First-principles data

MgAg3ZnGa (P2_1/m), (100) surface plane, 14.8 Å thick film | HSE06 (remark: doubtful: it includes the strain energy of another functional's geometry) | surface energy 0.94 J/m2
Ni3Cu7 (C2/m), (010) surface, 7.1 Å film | MS-PBEl (remark: doubtful: it includes the strain energy of another functional's geometry) | surface energy 1.91 J/m2
ZrSnS4 (Imma), (110) surface plane, 7.7 Å thick film | r²SCAN | surface energy 0.43 J/m2
Ni5Cu (P-6m2), (11-20) surface plane, 4.9 Å thick film | HSE06 (remark: doubtful: it includes the strain energy of another functional's geometry) | surface energy 1.71 J/m2
RhPt (I41/amd), (110) surface, 6.8 Å film | PBEsol | surface energy 2.55 J/m2
CaMg5Ga2 (Immm), (010) surface plane, 12.6 Å thick film | BEEF-vdW (remark: doubtful: it includes the strain energy of another functional's geometry) | surface energy 0.74 J/m2
YTi2Ir2 (I4/mmm), (100) surface plane, 8.4 Å thick film | SevenNet-l3i5 (machine-learned potential) | surface energy 1.26 J/m2
CrGeO4 (I41md), (110) surface, 6.6 Å film | BEEF-vdW (remark: doubtful: it includes the strain energy of another functional's geometry) | surface energy 0.97 J/m2
GaAl3P3As (P3m1), (11-20) surface, 3.9 Å film | HSE06 | surface energy 0.68 J/m2
MgHg4STe4 (Imm2), (010) surface plane, 9.1 Å thick film | r²SCAN | surface energy 0.17 J/m2
TaPt4 (I4/m), (110) surface, 13.3 Å film | r²SCAN | surface energy 2.19 J/m2
Ti4Nb2CN5 (C2/m), (100) surface, 9.1 Å film | PBEsol | surface energy 2.71 J/m2